Simulation summary

1. otherwise H-covered Si(110), band of the Si-H stretch of SiH bonded to three Si (2 modes per cell) at the reacting site after the step Cl* + H* → HCl(g) (at two bonded surface atoms (Ge-Cl and Ge-H)), 1.3 nm² cell: GGA-PBEsol (remark: the product may have lower forms) intensity-weighted band centre (harmonic) 2078 1/cm
2. α-cristobalite SiO2 (101) with a trimethylsiloxy grafting density of 2.4 nm⁻² and a surface OH density of 2.4 nm⁻², Cl atom (in Cl3Hf; bonded to Hf; one of 3 alike) of the adsorbed product of the step O-H* + HfCl4 → O-HfCl3* + HCl, θ = 0.61 nm⁻²: PBEsol ΔSCF on r2SCAN+rVV10 geometries (remark: not checked against measurements; one of several forms of this termination; the product may have lower forms) ΔBE(Cl 2p3/2) vs. Cl bonded to Hf in HfCl4(g) -1.65 eV
3. Si–O bond cleavage in Si(OSiH3)F2-OSiH3 (a cluster model of SiO2) by HF together with H3O⁺ in aqueous solution, associative reaction path, 1 M etchant as a preformed complex, 3 added explicit waters: ωB97M-V/C-PCM//B3LYP-D4 (remark: this method missed its lab check; the change with temperature is unreliable) log10 of the Eyring rate constant per bond (s⁻¹) at 80 °C and 1 M preassociated etchant 0.8
4. COOH(a) → CO(a) + OH(a), NiAl(110), Al/Ni termination: r2SCAN+rVV10//rev-vdW-DF2 (remark: the same calculation in rev-vdW-DF2 missed its lab check) forward barrier E_a,fwd, referenced to the adsorbed reactant 0.56 eV
5. tetragonal CuAl2(111) surface in I4/mcm, no. 140, outer planes as cut: Al2/Al/Cu2/Al at depths of 0.0/0.6/0.8/1.0 Å, axes: 6.0 × 6.0 × 4.9 Å: RPBE//rev-vdW-DF2 (remark: not checked against measurements) E_surf (at mid-range chemical potentials) 1.07 J/m²
6. TiN (100), bare, WOCl4 adsorbed, slab cell with a surface area of 1.16 nm²: r2SCAN+rVV10 change in the surface-normal dipole moment per cell on adsorption, positive if its positive end is on the vacuum side -1.35 e Å, work function change upon adsorption 2.06 eV, ΔE_ZPE of adsorption 0.03 eV, entropy of adsorption in the harmonic approximation at 250 °C and 1 bar -205 J/(mol K)
7. Rh5 cluster on Mo(110), most stable flat-lying geometry: r2SCAN+rVV10 d_min(Rh-Rh) in the cluster 2.77 Å, nearest-neighbor distance to a surface Mo atom 2.42 Å, q_B(cluster) -3.01 e, Hirshfeld-partitioned net spin moment on the supported cluster 0.0 μB, adhesion energy relative to the free cluster frozen in its supported geometry (positive = bound) 24.85 eV
8. Si3N4, N recoil, β phase of Si3N4, site off the 3-fold axes coordinated by 3 Si, 182 atoms, T = 0 K, one 29.7 eV recoil event along [-0.5 1 -0.5 -0.02] at 62° to a bond vector from the site, aimed 0.0 Å wide of the N atom 4.8 Å ahead: r2SCAN molecular dynamics PKA displacement magnitude Δr(t = 293.65 fs) 2.48 Å
9. hydroxylated (-111) face of monoclinic-phase HfO2 bearing 2.3 terminal and 2.3 bridging OH groups per square nanometer, Cl atom (in Cl5Si2; bonded to Si, and to Hf of the surface; one of 2 alike) of the adsorbed product of the step O-H* + Si2Cl6 → O-Si(SiCl3)Cl2* + HCl (SiCl3 = trichlorosilyl), θ = 0.76 nm⁻²: r2SCAN on r2SCAN+rVV10 geometries (remark: the product may have lower forms) ground-state Bader charge of Cl -0.72 e, QTAIM charge of Cl in the presence of the core hole, including the hole's charge -0.02 e, extra electrons in the adsorbate's Bader volumes with the core hole relative to the ground state (overestimate of charge transfer) 0.19, spread of initial-state Cl 2p3/2 binding-energy shifts over like sites (maximum minus minimum) 0.20 eV
10. gaseous NiOF, name: fluorooxonickel: ωB97M-V//ωB97X-D3(BJ) energy of the relaxed anion relative to the anion at the neutral geometry -0.03 eV
11. free-standing Hf0.5Zr0.5O2 slab (parent phase: monoclinic P21/c, orientation: (-101), cation layers: 7), alternating Hf and Zr planes, bare surfaces: one-shot HSE06 on r2SCAN+rVV10 orbitals and geometries (remark: not checked against measurements; the k-mesh can miss a band edge) electron affinity (EA) based on the bulk conduction band edge, averaged over the top and bottom surfaces 1.99 eV
12. gaseous IrBr4⁻, triplet, anion of: iridium tetrabromide: B2GP-PLYP-D3(BJ)//ωB97X-D3(BJ) (remark: the singlet is spin-contaminated, so the true gap is probably about twice this) ΔE(triplet → singlet) excluding zero-point energy 0.25 eV
13. C in place of one Co atom 0.9 Å below the Co/Si-terminated CoSi(100) surface, C relaxes off the site: RPBE on rescaled rev-vdW-DF2 geometries (remark: the same calculation in rev-vdW-DF2 missed its lab check on pure metals; the clean slab may be magnetic) substitutional incorporation energy of C from CH4 gas, with 2 H2 released and the displaced Co placed in ferromagnetic solid Co 4.30 eV
14. amorphous Al2O3 surface with an OH density of 7.2 nm⁻², reaction O-[C4H12NSi]* + Mo(NMe2)4 → O-Mo(NMe2)3* + [C4H12NSi]NMe2 (Mo(NMe2)4 = tetrakis(dimethylamido)molybdenum) at a full inhibitor layer of bis(dimethylamino)dimethylsilane (bound by SiMe2(NMe2)2 + H* → SiC4H12N* + C2H7N; 1.8 per nm²), less one molecule per cell,, slab cell with a surface area of 1.11 nm²: HSE06-D3(BJ)//r2SCAN+rVV10 (remark: not checked against measurements; from a constrained structure, not a true saddle; one patch of a glass that a learned potential made; the slab has a lower form; the true top may be higher) E_TS relative to the separated reactants 1.19 eV
15. an O vacancy with added F near the interface of amorphous SiO2 on amorphous InGaZnO4, 1.6 Å into the amorphous SiO2 from interface 1: HSE06 hybrid DFT (remark: one site in one model) total spin moment in charge state +1 0.00 μB, closest-neighbor bond length of the F atom, to Si, charge state +1 1.582 Å, Q(F) from IAO analysis, charge state +1 -0.53 e
16. low-density amorphous InGaZnO4 (5.24 g/cm³), O atom (neighbours Ga at 1.84 Å (which has 4 O), Zn at 1.94 Å (4 O), In at 2.08 Å (5 O); 3.29 Å from the defect) at an O vacancy (charge 0; the missing O was bonded to 1 In, 1 Ga and 1 Zn; nearest metals Zn at 1.6 Å, Ga at 1.8 Å, In at 2.5 Å, Zn at 2.6 Å and In at 3.1 Å): r2SCAN meta-GGA (remark: such values missed their lab check; a learned potential made the glass) ¹⁷O QCC (C_Q) 4.34 MHz, quadrupolar asymmetry 0.36
17. amorphous In-Ga-Zn oxide (In:Ga:Zn = 2:2:1), O atom (bonded to 2 In and 1 Zn at 1.89 to 2.07 Å), defect-free, quenched sample 2: r2SCAN meta-GGA (remark: such values missed their lab check; a learned potential made the glass) ¹⁷O QCC (C_Q) 5.91 MHz, quadrupolar asymmetry 0.41
18. polar orthorhombic (Pca21) Hf0.5Zr0.5O2 with Ti on 6.25% of the cation sites, (001) film at +2% biaxial strain, one quasi-random Hf15Zr15Ti2O64 cell, uniform polarization reversal through the tetragonal structure: r2SCAN meta-GGA (remark: not checked against measurements; the tetragonal structure is no minimum here, so the path may pass by others) end-point energy difference of the switching path (final minus initial) at fixed dopant arrangement 3.3 meV per formula unit, spontaneous polarisation along c, taken as half the switched charge 39.2 μC/cm²
19. gas-phase reaction MoF6 + Si(NH2)(OSiH3)3 → Mo(NH2)F5 + SiF(OSiH3)3, second reactant: a molecular model of an amino group on oxide; surface modeled: silicon oxynitride: transition-state theory with Eckart tunneling on r2SCAN-D4//ωB97X-D3(BJ) (remark: not checked against measurements) log10(k_∞/cm³ molecule⁻¹ s⁻¹) at 100 °C -20.0, log10(k_∞/cm³ molecule⁻¹ s⁻¹) at 200 °C -19.4, log10(k_∞/cm³ molecule⁻¹ s⁻¹) at 300 °C -19.0, log10(k_∞/cm³ molecule⁻¹ s⁻¹) at 400 °C -18.7
20. diamond-cubic Ge, point defect Mg_Ge, atoms exchanged with reservoirs of the pure elements: r2SCAN with HSE06 band edges (remark: an unsure finite-size correction; not checked against measurements) defect formation energy E^f for a mid-gap Fermi level 1.27 eV, favored charge state for the Fermi level at the gap center -2 e
21. the gas-phase dissociative electron attachment e⁻ + BMe2(SiCl3) → BMe(SiCl3) + CH3⁻: ωB97M-V//ωB97X-D3(BJ) (remark: not checked against measurements) thermodynamic energy threshold E_thr at 0 K 4.37 eV
22. B1 MgO, point defect Sn_Mg, charge state q = 0: r2SCAN meta-GGA radial distance R of the 6 nearest O atoms from Sn 2.30 Å, Sn–O stretching force constant for the 6 nearest O neighbors 3.4 eV/Å²
23. 5-layer stack of BN in Ab Ca Bc Ca Ab stacking, sites labeled bottom to top, uppercase for anions and lowercase for cations: rev-vdW-DF2 (remark: not checked against measurements) electrostatic potential offset of layer 2 relative to layer 1 (averaged over each layer's atoms, layers labelled from the bottom) -108.2 mV, electrostatic potential offset of layer 3 relative to layer 2 (averaged over each layer's atoms, layers labelled from the bottom) -135.0 mV, electrostatic potential offset of layer 4 relative to layer 3 (averaged over each layer's atoms, layers labelled from the bottom) 135.0 mV, electrostatic potential offset of layer 5 relative to layer 4 (averaged over each layer's atoms, layers labelled from the bottom) 108.2 mV
24. aqueous conversion of [Hf(C6H5O2)(OH)(H2O)5]²⁺ (dodecahedral, singlet, ligand bound by 1 phenolic O and 1 phenolic OH, protonated at coordinated phenolic O) to [Hf(C6H4O2)(H2O)5]²⁺ (capped trigonal prismatic, singlet, ligand bound by 2 phenolic O), balanced by liquid water; ligand, in any protonation state: catecholate: ωB97M-V/SMD//B3LYP-D4 with no outer waters (remark: not checked against measurements) standard-state Gibbs free energy change (25 °C) -8.2 kJ mol⁻¹
25. Fe in place of Ti paired with a vacancy of O at the head-to-tail 90° domain wall on (101) in tetragonal PbTiO3, charge +1, defect at (0.5, 0.5, 0.5) and (0.5, 0.5, 1) of the non-polar parent's cell, one defect per 89 Å² of wall: r2SCAN+rVV10 (remark: not checked against measurements; a lower bound) domain-wall motion barrier without the defect, for the same wall area 0.043 eV
26. amorphous Al2O3 film on amorphous In3GaZn2O8, O atom (bonded to 2 Zn at 1.95 to 1.96 Å and 2 In at 2.10 to 2.31 Å; 1.7 Å into the amorphous In3GaZn2O8 from the interface) in a stack: r2SCAN ΔSCF on HSE06 geometries (remark: atoms' shifts narrowly missed their lab check; one small model of the interface) ΔBE(O 1s) vs. the amorphous In3GaZn2O8 interior mean 0.58 eV
27. elementary step SiCl2I2* + * → SiClI2* + Cl* on C54-TiSi2(111) with Si termination: harmonic transition-state theory on r2SCAN+rVV10//rev-vdW-DF2 (remark: the same calculation in rev-vdW-DF2 missed its lab check on barriers) decadic logarithm of the forward rate coefficient in s⁻¹ at 200 °C 3.3, decadic logarithm of the forward rate coefficient in s⁻¹ at 300 °C 4.9, decadic logarithm of the forward rate coefficient in s⁻¹ at 400 °C 6.1, 300 °C reverse rate constant per site at unit coverages, log10(k/s⁻¹) -2.6, base-10 logarithm of the reactive sticking coefficient at 300 °C -7.6
28. AgNbO3 perovskite, P21/c, fully optimized at zero pressure, pseudocubic axes ordered a ≤ b ≤ c, single-domain fixed-cell response at 0 K: DFT-LDA (remark: the same calculation in r2SCAN+rVV10 missed its lab check; the field probably drives it into or near another form) ε_r along b between E = −1 and +1 MV/cm 228, induced dipole moment per unit volume along b in a 1 MV/cm field 20.08 μC/cm², dielectric energy density at an applied field of 1 MV/cm in the b direction 12.36 J/cm³
29. a-In–Ga–Zn–O with cation ratio In:Ga:Zn = 3:2:1, In atom (with a share of the trapped electrons; neighbours O at 2.08, 2.20 and 2.32 Å; nearest metal In at 3.14 Å; 1.65 Å from the defect) at an O vacancy (charge 0; the missing O was bonded to 2 In and 1 Ga; nearest metals In at 1.7 Å, In at 1.8 Å, Ga at 2.4 Å, In at 3.0 Å and Ga at 3.4 Å): r2SCAN meta-GGA (remark: a learned potential made the glass) additional s electron count in the atom's sphere compared with its defect-free value 0.16
30. Ru in P63/mmc, Te on Ru's site at the I2 stacking fault on (0001): r2SCAN meta-GGA (remark: this method missed its lab check; the reference site may not be converged) change in fault energy per 1% of sites, estimated for a dilute random solid solution -52.8 mJ/m²
31. Si-terminated fluorite NiSi2(111) / 4 atomic planes of bcc Ta(110) / Si-terminated fluorite NiSi2(111) junction, bottom layer first, near-coincidence cell with 5, 8 and 5 surface unit cells, strain no more than 1.2%, twist angles between neighbouring crystals' close-packed directions θ_1 = 25°, θ_2 = 25°, parallel lead orientations (no twin): r2SCAN meta-GGA (remark: an idealized interface) interlayer spacing (between the lower NiSi2 and the Ta) 2.08 Å, Si–Ta distance of closest approach between the Ta interlayer and the NiSi2 beneath it 2.47 Å, Ni–Ta distance of closest approach between the Ta interlayer and the NiSi2 beneath it 2.97 Å
32. gas-phase dissociative electron attachment e⁻ + c-C4H7F → C4H7 (SMILES [CH]1CCC1) + F⁻, parent molecule: fluorocyclobutane: PBE0-D3(BJ)//ωB97X-D3(BJ) (remark: not checked against measurements) thermodynamic energy threshold E_thr at 0 K 1.60 eV